First-principles data

Mg2GeSe4 (I-42m, no. 121) / DFT-PBEsol / static ε_r 8
Ca3SiN3 (R-3, no. 148) / DFT-PBEsol (remark: doubtful) / static ε_r 16
Zn2AgF5 (Cmcm, no. 63) / DFT-PBEsol (remark: doubtful) / static ε_r 9
rock-salt caesium fluoride (Fm-3m, no. 225) / DFT-PBEsol / static ε_r 10; vs experiment: static permittivity 8.08 (NaCl structure, 300 K)